First-principles data

Q: What does DD-r²SCANH give for tetragonal Si(OH)<sub>4</sub> (space group I4<sub>1</sub>/a)?
A: The calculated electronic band gap is 10.5 eV.

Q: What does r²SCAN+U give for orthorhombic CdMnOF<sub>2</sub> (space group I2<sub>1</sub>2<sub>1</sub>2<sub>1</sub>)?
A: The calculated direct band gap is 1.34 eV.

Task: estimate the r2SCAN result for hexagonal Au<sub>3</sub>In<sub>2</sub>Bi (space group P6<sub>3</sub>mc).
Answer: volume per atom 24 A^3/atom

Q: What does r2SCAN give for orthorhombic Y<sub>2</sub>NiGe<sub>6</sub> (space group Amm2)?
A: The volume per atom is 19 A^3/atom.

Q: What does a learned potential, harmonic, on a structure that the potential relaxed and DFT didn't give for rhombohedral Gd<sub>8</sub>O<sub>5</sub>N<sub>4</sub>H<sub>2</sub> (space group R3m)?
A: The minimum optical mode frequency at Γ from a machine-learning force field (MLFF, imaginary modes negative) is 41 1/cm, the highest Γ-point phonon frequency without LO-TO splitting (machine-learning potential) is 1167 1/cm, the phonon ω<sub>min</sub> over cell-doubling q (ML potential, < 0 if imaginary) is 21 1/cm, the imaginary soft-mode frequency from an ML potential (most negative value, 0 if none) is 0 1/cm, the upper limit of the phonon spectrum predicted by an ML potential is 1208 1/cm and the average phonon frequency from a machine-learning interatomic potential is 360 1/cm.

Task: estimate the HSEsol result for BaIn2Te4 (space group I422).
Answer: calculated direct band gap 1.92 eV, ρ 5.70 g/cm^3 and decomposition energy (negative if stable) 14 meV/atom

Q: What does r2SCAN give for orthorhombic RhNbO<sub>4</sub> (space group Cmcm)?
A: The magnetic moment per atom is 0.0 μB/atom.

Q: What does r2SCAN give for monoclinic Ta<sub>2</sub>Re<sub>3</sub>Si<sub>4</sub> (space group P2<sub>1</sub>/c)?
A: The ρ is 13.17 g/cm^3, the decomposition energy (negative if stable) is 221 meV/atom, the cohesive energy per atom is 6.64 eV/atom and the total DOS at the Fermi energy is 0.42 per eV per atom.

Q: What does r2SCAN give for orthorhombic Re<sub>3</sub>Be<sub>2</sub>Si<sub>4</sub> (space group Immm) (remark: the magnetic order is undecided)?
A: The site magnetic moment (max.) is 0.08 μB, the net magnetization is 0.03 T, the abs(P(E<sub>F</sub>)) is 6 % and the energetic preference for ferromagnetism over the lowest-lying alternative ordering is 1 meV per magnetic atom.

Task: estimate the PBE result for tetragonal LaEuMg (space group I4mm).
Answer: enthalpy of formation 0.0 eV/atom

Task: estimate the an optimally tuned hybrid (PBE-based, with a spin-orbit correction) result for Li2MgSiSe4 (space group I-4).
Answer: calculated energy difference ΔE<sub>g</sub> between the smallest direct and fundamental band gaps using the optimally tuned (OT) hybrid 0.00 eV

Task: estimate the r²SCANh result for rhombohedral MgHgF<sub>3</sub> (space group R-3m).
Answer: calculated direct band gap 3.73 eV, ρ 7.54 g/cm^3 and decomposition energy (negative if stable) 170 meV/atom